First-principles data

Task: estimate the r2SCAN+rVV10 result for Bi2Cu2Se5 [No. 164].
Answer: volume per atom 25 Å³ per atom

Q: What does r2SCAN give for Sc2AlN3 [No. 31]?
A: The volume per atom is 11 Å³ per atom.

Q: What does r2SCAN+rVV10 give for Mo3As5 [C2/m]?
A: The total magnetic moment per atom is 0.0 μ_B/atom.

Q: What does r2SCAN give for MgTi2Se3 [No. 194]?
A: The D_calc is 5.06 g/cm³, the energy above the convex hull of competing phases is 93 meV atom⁻¹, the atomisation energy per atom is 4.36 eV atom⁻¹ and the DOS at E_F is 0.57 per eV per atom.